Calculated properties

AMSET without the carriers' screening of phonons (r2SCAN's bands fitted to HSE06's, with spin-orbit coupling) predicts that Ag2InGaTe4 (I-4) has a S (AMSET, ne = 10¹⁹ cm⁻³, T = 600 K) of -121 μV/K, an intrinsic electron–polar-phonon scattering rate at 600 K of 31.6 per ps and a relative contribution of polar optical phonons to electron scattering in the pure crystal at 600 K of 93 %.